Relaxed structures from a DFT study of Sn on Ga's site near the interface of amorphous HfO2 on amorphous InGa3Zn2O8

They can include metastable forms and reference structures, such as a clean host or a free molecule. Learned potentials proposed many of the starting structures, and made any amorphous part.

A periodic cell (Ga29Hf40In10O160SnZn20, charge -1), relaxed in HSE06:
260
Lattice="11 0 0 0 11 0 0 0 25.96" pbc="T T T"
Ga 0.886 4.817 0.128
Sn 1.783 9.317 0.347
O 0.607 1.356 0.479
O 4.547 5.625 0.644
O 4.386 10.971 0.657
O 10.326 5.821 0.874
Zn 4.808 1.872 1.002
O 3.854 8.348 0.977
In 9.8 2.453 1.118
O 10.879 8.243 1.159
O 7.75 9.956 1.236
O 1.839 5.539 1.604
Zn 7.354 0.837 1.687
O 7.172 5.739 1.7
Zn 6.985 7.855 1.775
Zn 5.685 4.5 2.025
In 9.685 9.738 2.031
Ga 4.621 9.734 2.091
O 1.067 10.397 2.062
Ga 1.413 1.285 2.196
O 3.178 2.013 2.199
O 6.236 2.578 2.179
Ga 0.5 6.77 2.237
O 0.627 3.042 2.438
In 3.553 6.716 2.36
O 9.329 0.868 2.518
O 8.964 3.742 2.602
Ga 8.847 5.644 2.626
O 8.748 7.682 2.56
Zn 2.589 3.845 2.691
O 5.869 0.004 2.993
O 1.828 7.862 2.957
O 5.312 7.999 2.965
O 4.217 4.893 3.358
O 10.605 5.822 3.537
O 3.486 10.146 3.509
Zn 7.584 2.876 3.632
Zn 4.122 1.02 3.691
Ga 1.704 9.621 3.68
Ga 0.119 4.082 3.896
O 1.177 0.75 4.146
O 10.032 9.645 4.142
In 10.077 0.779 4.539
O 8.238 5.92 4.455
Ga 6.745 10.623 4.537
O 1.867 4.279 4.581
In 8.876 7.921 4.638
Ga 5.381 7.827 4.791
O 3.45 6.882 4.914
O 6.992 8.876 4.937
O 8.012 0.946 5.002
O 10.235 2.96 5.061
O 6.61 3.498 5.136
Ga 3.441 5.036 5.155
O 3.695 1.975 5.255
O 1.563 9.2 5.502
Ga 7.172 5.122 5.644
O 5.865 6.38 5.782
O 5.821 0.26 6.006
In 1.913 1.312 6.017
Zn 5.058 2.879 6.193
Ga 2.715 7.982 6.161
O 4.509 8.66 6.41
O 9.699 7.875 6.535
O 10.799 0.329 6.598
Zn 10.954 9.338 6.587
Ga 7.426 1.104 6.793
Ga 10.42 3.38 6.826
O 4.044 4.501 6.847
Ga 4.705 10.364 7.12
O 1.049 2.667 7.327
O 10.501 5.118 7.342
O 7.905 5.164 7.362
O 2.98 10.985 7.36
Zn 5.632 7.23 7.453
O 6.302 2.315 7.617
O 9.075 2.306 7.612
Ga 9.107 6.573 7.669
O 2.002 7.406 7.74
O 8.268 10.754 7.826
Ga 9.896 0.604 8.223
Zn 0.902 5.866 8.304
O 7.369 7.625 8.277
O 5.735 10.375 8.631
In 7.679 3.578 8.726
O 0.368 9.791 8.659
Ga 4.198 4.65 8.776
O 4.517 6.633 8.917
Ga 7.42 9.4 8.872
Ga 2.156 10.323 8.876
Zn 1.76 2.642 9.034
Zn 5.457 1.519 9.207
O 3.754 2.861 9.17
O 10.179 6.872 9.255
Ga 2.828 7.376 9.463
O 5.991 4.614 9.601
O 2.348 5.445 9.616
O 3.421 9.17 9.569
O 1.936 0.76 9.961
Ga 10.705 8.672 10.009
O 9.893 0.976 10.051
O 7.164 2.032 10.126
O 8.93 9.302 10.14
In 6.311 6.625 10.2
O 8.86 4.14 10.484
O 6.408 8.825 10.501
O 1.322 7.823 10.611
Ga 9.538 5.854 10.719
Ga 4.837 9.876 10.655
O 4.811 0.695 10.796
O 1.117 3.126 10.776
Ga 8.308 0.921 11.034
Zn 0.481 0.43 11.141
In 3.292 1.986 11.208
O 8.124 6.837 11.199
Ga 1.833 4.79 11.412
Zn 7.232 3.461 11.583
O 3.518 4.002 11.717
O 10.974 5.308 11.702
Ga 7.939 8.795 11.69
O 5.068 6.665 11.869
O 0.076 9.593 11.861
In 10.276 3.137 12.048
O 7.697 10.673 12.225
O 4.484 9.352 12.365
O 8.354 2.09 12.521
Ga 4.711 5.053 12.531
Ga 1.119 8.03 12.495
O 10.972 1.283 12.817
O 2.101 6.315 12.825
O 2.789 0.932 12.914
O 6.219 4.127 12.976
Zn 5.676 8.059 13.173
O 1.262 3.703 13.35
O 10.576 7.389 13.394
O 7.581 8.236 13.377
Zn 10.372 10.411 13.471
Zn 3.441 10.214 13.616
O 9.698 4.202 13.812
Hf 0.254 5.512 13.876
Hf 7.415 0.804 14.095
Hf 1.549 1.916 14.11
O 2.088 8.615 14.053
O 4.301 5.248 14.377
Zn 8.907 7.431 14.523
O 5.727 2.03 14.706
Hf 3.174 6.93 14.703
O 8.925 10.68 14.741
Hf 5.747 4.023 15.04
O 4.912 7.946 14.954
O 0.543 10.82 15.049
O 6.113 10.619 15.245
O 8.467 2.133 15.34
O 1.665 5.681 15.365
O 3.02 2.43 15.486
O 3.291 10.581 15.51
O 7.343 5.056 15.582
O 10.083 5.944 15.613
O 0.386 2.215 15.757
Hf 9.149 4.079 15.816
Hf 9.944 0.857 16.107
Hf 4.596 0.984 16.105
O 7.952 7.875 16.149
Hf 1.57 9.469 16.152
Hf 6.17 8.864 16.403
O 2.707 7.694 16.587
O 10.996 8.118 16.685
O 5.404 3.97 17.011
Hf 1.835 3.001 17.142
O 10.972 4.131 17.057
Hf 0.69 6.215 17.079
O 5.49 7.212 17.539
O 10.128 10.395 17.495
O 5.961 1.237 17.575
O 8.453 4.287 17.712
Hf 9.139 8.505 17.723
Hf 6.87 5.646 17.783
O 9.535 1.848 17.872
O 3.504 1.884 17.864
O 4.941 9.745 17.871
O 7.491 9.71 17.854
O 2.154 10.101 17.888
O 2.193 4.841 17.992
Hf 3.693 8.104 18.423
O 1.063 1.782 18.543
O 8.258 6.859 18.66
Hf 5.285 2.868 18.779
Hf 10.078 3.664 18.901
O 10.772 5.776 18.902
O 1.669 7.522 18.96
Hf 10.078 0.437 19.247
Hf 6.401 10.962 19.163
Hf 2.685 0.517 19.312
O 6.087 4.788 19.384
O 10.153 8.433 19.505
O 3.845 6.484 19.648
O 6.922 2.123 19.77
O 4.645 0.965 19.939
Hf 1.801 5.632 19.911
O 3.272 9.441 20.071
O 8.348 10.814 20.062
O 0.777 10.793 20.175
O 0.75 3.911 20.294
O 8.886 4.546 20.258
O 9.888 2.099 20.433
O 4.176 3.488 20.382
Hf 9.482 6.517 20.443
Hf 0.979 8.772 20.476
O 6.11 9.74 20.845
O 2.392 1.604 21.122
Hf 4.77 5.365 21.16
Hf 7.632 3.27 21.263
O 0.436 6.817 21.253
O 8.032 7.663 21.275
Hf 0.591 2.3 21.525
O 2.673 5.629 21.724
Hf 8.023 9.613 21.727
O 6.684 4.945 21.913
Hf 4.36 9.076 21.874
O 10.206 9.415 21.857
Hf 4.253 2.085 21.963
O 5.263 7.209 22.028
O 2.3 8.471 22.117
O 4.305 0.011 22.48
O 6.264 2.194 22.485
O 9.183 5.745 22.481
O 4.327 4.065 22.826
O 8.766 2.809 22.872
Hf 7.267 6.662 22.944
O 0.584 3.466 23.103
Hf 1.671 6.794 23.073
O 0.319 0.971 23.186
O 7.112 8.715 23.395
O 8.58 10.796 23.35
Hf 10.54 10.175 23.608
Hf 9.771 4.334 23.805
O 3.36 1.918 23.923
O 0.429 8.296 24.008
O 4.229 9.013 24.06
Hf 7.193 2.227 24.388
O 5.851 5.933 24.423
O 3.143 6.34 24.377
Hf 4.075 0.016 24.512
O 0.342 5.821 24.462
O 6.175 0.354 24.678
Hf 1.366 2.009 24.692
O 8.475 6.702 24.727
Hf 4.151 4.407 24.758
O 8.088 3.998 24.932
O 2.048 10.954 24.86
Hf 7.513 9.877 25.089
Hf 4.696 7.439 25.277
O 9.526 9.395 25.253
O 5.497 2.999 25.406
Hf 10.191 7.378 25.373
O 10.714 3.451 25.476
O 2.345 3.755 25.475
Zn 7.266 5.494 25.782
O 8.275 1.411 25.911
O 6.405 8.293 25.9

A periodic cell (Ga59Hf80In20O320SnZn40, charge +1), relaxed in HSE06:
520
Lattice="11 11 0 -11 11 0 0 0 25.96" pbc="T T T"
O -4.791 8.358 0.006
O 6.269 8.412 0.01
Ga 0.893 4.937 0.124
Ga 0.868 15.769 0.148
Sn 1.68 9.385 0.304
O 0.655 1.409 0.402
O 0.546 12.258 0.44
Ga -9.228 9.344 0.549
O 4.53 5.771 0.696
O -6.769 10.976 0.658
O 4.477 10.958 0.676
O 4.48 16.72 0.718
O 3.35 8.391 0.753
O 0.469 19.066 0.835
O -0.686 5.95 0.918
O -7.598 8.441 0.892
O -0.742 16.792 0.909
Zn -6.252 12.878 0.979
Zn 4.834 12.894 1.03
In -1.2 2.514 1.135
O 0.104 8.346 1.121
In -1.248 13.385 1.088
O -3.375 9.955 1.279
O 7.764 9.974 1.25
O 1.806 5.593 1.616
O 1.809 16.484 1.628
O -3.86 5.818 1.714
Zn 7.113 7.925 1.737
Zn -3.743 11.853 1.675
Zn 7.38 11.866 1.684
O -3.802 16.815 1.678
Zn -4.059 7.92 1.797
In 9.803 9.805 1.825
O -9.977 10.372 1.931
In -1.396 9.732 1.958
O 1.317 10.408 1.985
Ga -6.552 9.768 2.092
Ga 4.657 9.835 2.129
O -4.788 13.592 2.133
Zn -5.28 15.552 2.068
Zn 5.661 15.573 2.072
Ga -9.598 12.295 2.153
Ga 1.436 12.296 2.156
O -7.852 13.035 2.183
O 3.197 13.019 2.192
O 6.247 13.661 2.158
Ga 0.486 17.736 2.231
Ga 0.508 6.815 2.318
O -1.975 18.774 2.336
O 0.61 3.061 2.418
In 3.504 6.758 2.368
O 0.621 14.009 2.4
In 3.425 17.752 2.43
O -2.196 7.726 2.453
O -1.672 11.813 2.473
O 9.374 11.885 2.479
O -2.098 14.669 2.537
Ga -2.103 16.556 2.521
O -2.052 3.792 2.598
Ga -2.18 5.678 2.624
Zn 2.597 3.85 2.708
Zn 2.623 14.841 2.699
O 5.235 8.091 2.792
O -5.845 8.065 2.869
O -5.271 11.037 2.98
O 5.889 11.113 2.992
O 1.813 7.879 3.06
O 1.686 18.824 3.128
O 4.22 4.919 3.331
O 4.204 15.929 3.378
O -7.702 10.158 3.475
O -0.412 16.75 3.519
O -0.428 5.845 3.555
O 3.545 10.152 3.576
Zn -3.445 13.826 3.629
Zn 7.562 13.922 3.625
Ga -9.529 9.63 3.726
Ga 1.73 9.671 3.71
Zn -6.983 12.002 3.711
Zn 4.13 12.055 3.732
Ga 0.125 4.105 3.896
Ga 0.168 15.041 3.892
O -0.888 9.628 4.027
O -0.709 20.633 3.97
O 1.185 11.703 4.096
O -9.838 11.756 4.074
O -2.81 17.023 4.272
O -2.818 6.008 4.404
O 1.875 4.361 4.539
Ga -4.311 10.653 4.476
Ga 6.785 10.654 4.504
In -0.925 11.749 4.514
In 10.089 11.797 4.508
In -1.972 18.941 4.474
In -2.089 7.966 4.596
O 1.892 15.269 4.571
Ga -5.656 7.856 4.734
Ga 5.404 7.888 4.684
O -4.021 8.883 4.737
O 7.072 8.875 4.657
O 3.5 6.932 4.859
O -3.011 11.961 4.931
O 3.443 17.909 4.898
O -0.75 2.975 5.047
O 8.051 11.956 4.983
O -0.742 13.925 5.032
Ga 3.464 5.084 5.134
O 6.592 14.543 5.12
O -4.422 14.572 5.063
Ga 3.447 16.059 5.174
O -7.351 12.98 5.268
O 3.677 12.974 5.294
O 1.6 9.25 5.532
Ga -3.794 16.19 5.533
Ga -3.835 5.168 5.625
O 1.575 20.288 5.582
O -5.145 6.427 5.739
O 5.908 6.455 5.686
O 5.871 11.247 5.982
O -5.174 11.256 5.98
In -9.114 12.244 6.027
In 1.896 12.256 6.025
Ga 2.772 8.02 6.138
Zn -5.95 13.907 6.157
Zn 5.052 13.9 6.211
Ga 2.719 19.025 6.151
O 4.573 8.694 6.343
O -6.476 8.69 6.367
O -1.295 18.891 6.433
O -1.295 7.901 6.499
O -0.199 0.327 6.563
O -0.202 11.31 6.56
Zn 0.014 9.308 6.661
Zn -0.022 20.318 6.683
Ga -0.567 3.398 6.819
O 4.072 4.55 6.808
Ga -3.576 12.102 6.76
Ga 7.453 12.113 6.788
Ga -0.565 14.386 6.801
O 4.055 15.53 6.848
Ga -6.283 10.378 7.121
Ga 4.736 10.38 7.108
O 1.042 2.645 7.319
O -0.481 5.143 7.31
O -3.082 5.181 7.326
O 1.036 13.629 7.326
O -0.474 16.132 7.285
O -3.069 16.185 7.254
Zn -5.368 7.245 7.433
Zn 5.664 7.228 7.396
O -7.997 11.004 7.387
O 3.008 10.982 7.369
O -1.919 2.321 7.592
O -4.693 13.332 7.563
O -1.927 13.316 7.564
O 6.315 13.32 7.598
Ga -1.891 17.607 7.609
Ga -1.892 6.601 7.65
O 2.04 7.426 7.704
O 2.015 18.419 7.726
O -2.716 10.759 7.775
O 8.303 10.757 7.798
O -3.618 7.645 8.235
O 7.397 7.645 8.23
Ga -1.105 11.633 8.191
Ga 9.912 11.635 8.21
Zn 0.914 5.896 8.283
Zn 0.906 16.878 8.288
O -5.236 10.394 8.61
O 5.771 10.4 8.607
In -3.32 3.599 8.713
O 0.405 9.795 8.654
In -3.319 14.61 8.669
O 0.386 20.811 8.662
Ga 4.209 4.677 8.75
Ga 4.197 15.666 8.789
O -6.473 6.654 8.905
O 4.542 6.659 8.872
Ga -3.565 9.413 8.851
Ga 7.436 9.413 8.857
Ga -8.819 10.34 8.902
Ga 2.192 10.334 8.898
Zn 1.774 2.663 9.022
Zn 1.769 13.652 9.03
O -7.234 13.889 9.14
O -0.808 6.89 9.231
Zn 5.474 12.521 9.198
Zn -5.539 12.555 9.18
O 3.762 13.869 9.158
O -0.815 17.89 9.203
Ga 2.849 7.39 9.444
O -4.991 15.641 9.549
Ga 2.833 18.387 9.455
O 2.367 5.469 9.592
O -7.562 9.178 9.579
O 3.453 9.176 9.578
O 5.997 15.633 9.586
O 2.356 16.456 9.604
Ga -0.28 8.688 10.01
O -9.058 11.782 9.969
O 1.95 11.772 9.973
O -1.103 11.986 10.02
O 9.902 11.992 10.04
Ga -0.29 19.685 10.011
O -2.06 9.321 10.117
O 8.938 9.317 10.129
O 7.174 13.05 10.114
O -3.829 13.062 10.086
In -4.688 6.641 10.198
In 6.316 6.643 10.182
O -2.141 15.161 10.433
O -2.135 4.156 10.469
O -4.583 8.834 10.478
O 6.416 8.832 10.481
O 1.339 7.831 10.6
O 1.321 18.827 10.601
Ga -1.452 5.868 10.699
Ga -6.144 9.892 10.661
Ga 4.852 9.878 10.683
Ga -1.453 16.865 10.675
O 1.126 3.153 10.763
O -6.185 11.713 10.762
O 4.824 11.696 10.786
O 1.113 14.143 10.768
Ga -2.697 11.944 11.003
Ga 8.312 11.932 11.023
Zn -10.517 11.445 11.139
Zn 0.474 11.45 11.13
O -2.863 6.859 11.174
In -7.695 13.004 11.201
In 3.314 12.992 11.206
O -2.862 17.855 11.168
Ga 1.845 4.815 11.397
Ga 1.835 15.802 11.41
Zn -3.753 14.483 11.559
Zn 7.25 14.47 11.586
O 3.53 4.021 11.696
O -0.022 5.326 11.697
Ga -3.055 8.816 11.669
Ga 7.944 8.802 11.678
O 3.527 15.014 11.698
O -0.037 16.323 11.694
O 0.088 9.599 11.846
O -5.918 6.672 11.877
O 5.089 6.667 11.863
O 0.086 20.601 11.853
In -0.71 3.146 12.038
In -0.717 14.146 12.04
O -3.312 10.697 12.198
O 7.696 10.681 12.211
O -6.482 9.378 12.374
O 4.505 9.361 12.393
Ga 4.73 5.053 12.526
Ga 1.137 8.036 12.491
O -2.624 13.106 12.491
O 8.372 13.093 12.513
Ga 4.723 16.054 12.527
Ga 1.129 19.038 12.492
O -0.006 1.292 12.823
O 2.109 6.323 12.821
O 0.005 12.292 12.826
O 2.101 17.325 12.818
O -8.181 11.957 12.922
O 2.832 11.956 12.936
O -4.771 15.113 12.98
O 6.221 15.116 12.984
Zn -5.309 8.067 13.179
Zn 5.689 8.052 13.185
O 1.276 3.719 13.345
O 1.283 14.731 13.341
O -0.405 7.407 13.407
O 7.592 8.241 13.366
O -3.403 8.259 13.359
O -0.411 18.411 13.414
Zn -0.605 10.412 13.464
Zn 10.386 10.414 13.467
Zn -7.55 10.226 13.614
Zn 3.445 10.219 13.637
O -1.292 4.202 13.812
O -1.286 15.195 13.821
Hf 0.257 5.521 13.87
Hf 0.25 16.526 13.872
Hf 1.568 1.941 14.102
O 2.106 8.613 14.063
Hf -3.577 11.801 14.082
Hf 7.424 11.797 14.086
Hf 1.582 12.956 14.099
O 2.107 19.619 14.052
O 4.303 5.242 14.371
O 4.297 16.241 14.374
Zn -2.077 7.475 14.512
Zn -2.081 18.47 14.526
Hf 3.183 6.924 14.707
O -2.072 10.678 14.719
O 8.929 10.675 14.732
O -5.261 13.025 14.714
O 5.742 13.018 14.711
Hf 3.183 17.926 14.699
O -6.075 7.941 14.962
O 4.925 7.933 14.972
Hf -5.263 15.014 15.046
Hf 5.733 15.01 15.042
O -10.468 10.787 15.062
O 0.524 10.756 15.067
O -4.871 10.618 15.266
O 6.125 10.606 15.268
O -2.511 13.126 15.333
O 8.484 13.128 15.335
O 1.669 5.677 15.364
O 1.662 16.689 15.361
O -7.7 10.58 15.515
O 3.292 10.578 15.543
O -7.962 13.44 15.5
O 3.051 13.448 15.501
O -3.672 5.045 15.6
O -0.914 5.94 15.617
O -3.671 16.046 15.61
O -0.919 16.938 15.625
O 0.414 2.186 15.765
Hf -1.863 4.082 15.806
O 0.439 13.153 15.771
Hf -1.862 15.08 15.813
O -3.033 7.894 16.146
Hf -9.42 9.45 16.145
Hf -1.048 11.831 16.099
Hf 9.948 11.842 16.104
Hf -6.398 11.98 16.102
Hf 4.617 11.972 16.108
Hf 1.578 9.447 16.166
O -3.035 18.88 16.16
Hf 6.174 8.848 16.421
Hf -4.829 8.854 16.415
O 2.716 7.67 16.605
O 2.718 18.678 16.591
O 0.003 8.095 16.725
O 0.002 19.102 16.715
O -5.59 14.945 17.038
O 5.416 14.944 17.031
Hf 1.833 2.977 17.149
O -0.035 4.114 17.061
Hf 0.682 6.187 17.071
O -0.036 15.089 17.053
Hf 0.68 17.188 17.073
Hf 1.842 13.961 17.156
O -5.502 7.184 17.546
O -0.885 10.37 17.497
O 10.102 10.38 17.505
O 5.495 7.173 17.557
O -5.06 12.202 17.608
O 5.968 12.197 17.6
O -2.544 4.277 17.724
Hf -1.861 8.485 17.734
O -2.549 15.257 17.732
Hf -1.858 19.481 17.746
Hf -4.142 5.616 17.795
Hf -4.142 16.602 17.807
O -1.464 1.843 17.876
O -6.052 9.705 17.916
O -3.507 9.691 17.891
O 4.944 9.698 17.912
O 7.493 9.678 17.899
O -8.834 10.085 17.884
O 2.141 10.053 17.933
O -1.459 12.816 17.879
O 3.51 12.845 17.88
O -7.507 12.867 17.886
O 2.181 4.818 18.011
O 2.181 15.807 17.995
Hf -7.315 8.074 18.424
Hf 3.707 8.063 18.431
O 1.047 1.765 18.56
O 1.075 12.738 18.578
O -2.737 6.841 18.67
O -2.752 17.825 18.688
Hf -5.732 13.83 18.798
Hf 5.296 13.825 18.782
Hf -0.933 3.657 18.902
O -0.223 5.767 18.925
Hf -0.933 14.625 18.903
O -0.237 16.733 18.91
O 1.682 7.502 19.002
O 1.66 18.492 18.977
Hf -4.608 10.927 19.184
Hf 6.427 10.925 19.201
Hf -0.933 11.398 19.249
Hf 10.093 11.436 19.238
Hf -8.336 11.488 19.312
Hf 2.695 11.48 19.315
O -4.901 15.734 19.435
O 6.099 15.747 19.413
O -0.859 8.45 19.563
O 3.84 17.44 19.643
O -0.864 19.399 19.55
O 3.85 6.426 19.668
O -4.091 13.075 19.787
O 6.929 13.089 19.794
Hf 1.795 5.606 19.912
Hf 1.791 16.599 19.899
O -6.384 11.933 19.987
O 4.654 11.923 19.96
O -7.752 9.404 20.088
O 3.288 9.397 20.11
O -2.644 10.774 20.117
O 8.388 10.798 20.11
O -10.219 10.765 20.158
O 0.742 10.771 20.246
O 0.746 3.896 20.329
O -2.113 4.541 20.283
O 0.753 14.863 20.315
O -2.114 15.502 20.297
Hf -1.535 6.523 20.448
O -1.111 13.056 20.442
O -6.821 14.444 20.428
O 4.183 14.441 20.391
Hf -1.526 17.476 20.444
O -1.127 2.089 20.455
Hf 0.989 8.751 20.491
Hf 0.963 19.752 20.503
O -4.907 9.736 20.898
O 6.172 9.716 20.893
O 2.412 12.542 21.138
O -8.651 12.598 21.135
Hf 4.752 16.323 21.145
Hf 4.762 5.317 21.174
O 0.431 6.801 21.285
O -3.02 7.654 21.28
Hf -3.415 14.25 21.263
Hf 7.623 14.263 21.263
O 0.412 17.754 21.26
O -2.904 18.664 21.343
Hf 0.556 2.296 21.543
Hf 0.608 13.235 21.492
O 2.667 16.574 21.716
O 2.673 5.615 21.757
Hf -3.015 9.587 21.764
Hf 8.145 9.615 21.785
Hf -6.67 9.028 21.87
Hf 4.42 9.072 21.861
O -0.678 20.449 21.927
O -4.347 4.914 21.951
O -5.741 7.169 22.008
O 5.275 7.184 22.033
Hf -6.798 12.999 21.984
Hf 4.263 13.037 21.957
O -4.351 15.915 21.975
O -0.795 9.246 22.069
O 2.277 19.403 22.133
O 2.262 8.485 22.168
O -1.866 5.779 22.486
O -6.798 10.952 22.526
O 4.375 10.995 22.497
O -4.789 13.148 22.494
O 6.272 13.176 22.512
O -1.853 16.696 22.559
O 4.291 15.005 22.848
O -2.25 2.834 22.911
Hf -3.802 6.663 22.939
O -2.296 13.741 22.877
O -6.756 14.963 22.886
Hf 1.71 6.795 23.042
Hf -3.744 17.673 22.961
Hf 1.623 17.718 23.049
O 0.501 3.512 23.126
O 0.569 14.364 23.117
O 0.372 11.883 23.236
O 0.423 0.966 23.253
O -3.923 8.704 23.441
O 7.111 8.741 23.419
O -2.474 10.798 23.402
O 8.726 10.705 23.476
Hf -0.545 10.2 23.702
Hf -0.266 21.125 23.74
Hf -1.309 4.407 23.815
Hf -1.25 15.23 23.788
O 3.315 12.808 23.932
O -6.791 8.906 24.02
O 4.229 9.011 24.033
O -7.847 12.715 24.039
O 0.363 19.157 23.961
O 0.284 5.959 24.428
O 3.139 6.36 24.368
Hf -3.894 13.196 24.385
Hf 7.184 13.264 24.408
O 3.078 17.279 24.392
O -5.227 5.947 24.459
O 5.811 5.949 24.451
O 0.722 8.55 24.533
Hf 4.18 10.993 24.522
O 0.302 16.726 24.486
Hf -7.115 10.851 24.555
Hf 1.272 2.222 24.671
O -2.554 6.708 24.742
O -4.981 11.325 24.7
O 6.247 11.342 24.693
Hf 1.364 12.993 24.701
Hf 4.127 15.407 24.744
Hf 4.178 4.486 24.765
O -2.618 17.822 24.787
O -9.14 10.284 24.945
O -2.933 14.96 24.947
O -2.965 4.05 24.953
O 2.169 10.838 25.042
Hf -3.615 9.898 25.118
Hf 7.575 9.869 25.099
Hf -6.434 7.405 25.336
Hf 4.658 7.475 25.292
O 2.333 3.888 25.431
Hf -0.855 7.389 25.441
O -1.571 9.376 25.358
O -5.56 14.014 25.404
O 5.461 13.992 25.402
Hf -0.796 18.312 25.369
O -0.311 3.604 25.527
O -0.295 14.399 25.494
O 2.336 14.713 25.487
O -1.339 20.415 25.474
Zn -3.799 5.54 25.802
Zn -3.723 16.487 25.769
O -2.802 12.318 25.875
O 8.296 12.476 25.932
